DFT results

Calculations on Nb (columbium) (Fd-3m) with PBEsol (remark: without LO-TO splitting) yield an ω_max(Γ) of 355 cm⁻¹.
With PBEsol, we obtain for RbCs3S2 (P-4m2) (under 0.5 GPa pressure) (remark: without LO-TO splitting) an ω_max(Γ) of 183 cm⁻¹.